DFT results

| compound | space group | system | functional | remark | formation energy E_f [eV] |
|---|---|---|---|---|---|
| PdAuSnBi | P3m1, #156 | neutral V_Pd, 36-atom cell, chemical potentials of the pure elements | PBEsol | - | 0.77 |
| Mg4Zn4S7Se | Pm, #6 | neutral V_S (site 2 of 7), 32-atom cell, chemical potentials of the pure elements | MS-PBEl | doubtful: it includes the strain energy of another functional's geometry | 3.77 |
| Ta2IrAl3 | P63/mmc, #194 | neutral V_Ir, 36-atom cell, chemical potentials of the pure elements | PET-OMAD-S (machine-learned potential) | - | 3.22 |
| TaPd6Bi | P4/mmm, #123 | neutral Pd_Bi, 32-atom cell, chemical potentials of the pure elements | HSE06 | doubtful: it includes the strain energy of another functional's geometry | -0.15 |
| CuMnFe4O8 | F-43m | neutral Li interstitial, 28-atom cell, from the pure elements | N12 | doubtful: it includes the strain energy of another functional's geometry | -1.09 |
| Zr6C5 | C2/m, #12 | neutral V_C (site 3 of 3), C-rich environment, 33 atoms per supercell | HSE06 | doubtful: it includes the strain energy of another functional's geometry | 1.97 |
| MgZn7SSe7 | Cm, #8 | neutral Mg_Zn (site 5 of 5), 32-atom cell, chemical potentials of the pure elements | MACE-MPA-0+D3(BJ) (machine-learned potential) | - | -1.10 |
| Zr2TiPd2Ni2As4 | P1, #1 | neutral As_Ni (site 1 of 2), 33-atom cell, chemical potentials of the pure elements | r²SCAN | - | 3.09 |